BEEF-vdW gives Nb2Pd2Be15 in R-3m (compare: mixture) an E_f (BEEF-vdW) of -0.202 eV atom⁻¹, a Bayesian error estimate for the energy of formation (BEEF-vdW) of 0.037 eV atom⁻¹, an ensemble spread of the energy of decomposition into competing phases of 10 meV/atom and an ensemble fraction with E < E(competing-phase mixture) of 0.00 %.

BEEF-vdW gives tetragonal NdOsSi3 in I4mm, no. 107 (compare: mixture) an E_f (BEEF-vdW) of -0.576 eV atom⁻¹, a Bayesian error estimate for the energy of formation (BEEF-vdW) of 0.136 eV atom⁻¹, an ensemble spread of the energy of decomposition into competing phases of 32 meV/atom and an ensemble fraction with E < E(competing-phase mixture) of 45 %.

BEEF-vdW predicts that Ti2PSe2 in P-3m1 (compare: mixture) has an E_f (BEEF-vdW) of -1.116 eV atom⁻¹, a Bayesian error estimate for the energy of formation (BEEF-vdW) of 0.129 eV atom⁻¹, an ensemble spread of the energy of decomposition into competing phases of 8 meV/atom and an ensemble fraction with E < E(competing-phase mixture) of 11 %.

BEEF-vdW gives thortveitite-type indium digermanate (compare: structure) an E_f (BEEF-vdW) of -1.602 eV atom⁻¹, a Bayesian error estimate for the energy of formation (BEEF-vdW) of 0.177 eV atom⁻¹, an ensemble standard deviation of the energy relative to the lower-energy structure reported in its trial of 43 meV/atom and a fraction of the ensemble placing it below the lower-energy structure in its trial report of 76 %.

BEEF-vdW gives KCu3WS4 in P21 (compare: mixture) an E_f (BEEF-vdW) of -0.620 eV atom⁻¹, a Bayesian error estimate for the energy of formation (BEEF-vdW) of 0.080 eV atom⁻¹, an ensemble spread of the energy of decomposition into competing phases of 6 meV/atom and an ensemble fraction with E < E(competing-phase mixture) of 0.00 %.

BEEF-vdW gives rhombohedral Sc4Zr5C6N2HF in R3m, no. 160 (compare: mixture) an E_f (BEEF-vdW) of -1.232 eV atom⁻¹, a Bayesian error estimate for the energy of formation (BEEF-vdW) of 0.171 eV atom⁻¹, an ensemble spread of the energy of decomposition into competing phases of 5 meV/atom and an ensemble fraction with E < E(competing-phase mixture) of 0.00 %.